First-principles data

We ran DFT-LDA on Br1 F1 O1 Sn2 [Cmme] and found that its reciprocal of the direction-averaged inverse hole effective mass is 1.148 m₀.
When Ag1 Br2 Li4 N1 [R-3m] is calculated with DFT-LDA, the reciprocal of the direction-averaged inverse hole effective mass is 0.742 m₀.
We ran LDA (VWN) on CaGa2O4 [Fd-3m] and found that its reciprocal of the direction-averaged inverse hole effective mass is 2.901 m₀.
When Ag2 Ca1 S2 [P-3m1] is calculated with PBEsol+D3(BJ), the reciprocal of the direction-averaged inverse hole effective mass is 0.383 m₀.
We ran AM05 on Al2 Ga1 N4 Sc1 [Cm] and found that its reciprocal of the direction-averaged inverse hole effective mass is 0.649 m₀.
When InGa3Al2N6 [Pmm2] is calculated with WC, the reciprocal of the direction-averaged inverse hole effective mass is 0.606 m₀.
We ran mTASK on Cd1 In2 S2 Se2 [C2] and found that its reciprocal of the direction-averaged inverse hole effective mass is 0.531 m₀.
We ran TM on Al1 In1 P1 Sb1 [Pm] (remark: doubtful) and found that its reciprocal of the direction-averaged inverse hole effective mass is 0.378 m₀.
We ran r2SCAN meta-GGA on HfSnSi2O8 [I-4m2] and found that its reciprocal of the direction-averaged inverse hole effective mass is 2.274 m₀.
We ran PBEsol+U on Mg2 S4 Se1 Zn3 [Imm2] (remark: doubtful) and found that its reciprocal of the direction-averaged inverse hole effective mass is 0.948 m₀.
When magnesium gallium selenide [P-42m] is calculated with PBEsol+D3(BJ)-ATM (remark: doubtful), the reciprocal of the direction-averaged inverse hole effective mass is 0.781 m₀.
When Lu2 Se4 Sr1 [Fd-3m] is calculated with r2SCAN meta-GGA (remark: doubtful), the reciprocal of the direction-averaged inverse hole effective mass is 1.121 m₀.
When Ag1 Li1 Mg1 Te2 [I-4m2] is calculated with DFT (PBEsol), the reciprocal of the direction-averaged inverse hole effective mass is 0.460 m₀.
When SrMgZn2H8 [Cmmm] is calculated with DFT (PBEsol) (remark: doubtful: the gap is so narrow that the bands may be inverted), the reciprocal of the direction-averaged inverse hole effective mass is 0.443 m₀.
We ran AM05 on In1 Na1 S2 [P3m1] (remark: doubtful) and found that its reciprocal of the direction-averaged inverse hole effective mass is 0.716 m₀.
When Mg2HgZnTe4 [I-42m] is calculated with DFT (PBEsol), the reciprocal of the direction-averaged inverse hole effective mass is 0.227 m₀, the Voigt–Reuss–Hill shear modulus is 14.31 GPa, the aggregate Young's modulus Y (VRH) is 38.40 GPa, the elastic stiffness c11 is 52.25 GPa, the elastic stiffness c12 is 35.08 GPa and the elastic stiffness c13 is 34.23 GPa.
When RbLi2BiBr6 [R-3] is calculated with r2SCAN+D4, the reciprocal of the direction-averaged inverse hole effective mass is 2.188 m₀.
When Ba1 Mo1 Se4 [I41/a] is calculated with DFT (PBEsol), the reciprocal of the direction-averaged inverse hole effective mass is 0.793 m₀.
We ran DFT (PBEsol) on CaMg2As2O8 [P-3] (remark: doubtful) and found that its reciprocal of the direction-averaged inverse hole effective mass is 7.948 m₀.
We ran DFT (PBEsol) on Al1 Ga1 N4 Sc2 [P3m1] and found that its reciprocal of the direction-averaged inverse hole effective mass is 3.227 m₀, its Voigt–Reuss–Hill shear modulus is 63.14 GPa, its aggregate Young's modulus Y (VRH) is 167.9 GPa, its elastic stiffness c11 is 267.2 GPa and its elastic stiffness c12 is 117.4 GPa.
We ran optB88-vdW on Br2 Cl4 Hf1 Na2 [I4/m] (remark: doubtful) and found that its reciprocal of the direction-averaged inverse hole effective mass is 2.083 m₀.
When Cd5 Mg1 Te7 Zn1 [Cm] is calculated with vdW-DF2, the reciprocal of the direction-averaged inverse hole effective mass is 0.133 m₀.
We ran DFT-LDA on Cs1 Ge1 Hg1 Rb1 Se4 [I-4] and found that its reciprocal of the direction-averaged inverse hole effective mass is 0.615 m₀ and its highest zone-center phonon frequency of the computed cell is 264.1 1/cm.
When Ca2 K1 P2 Rb1 [P4mm] is calculated with WC, the reciprocal of the direction-averaged inverse hole effective mass is 0.930 m₀.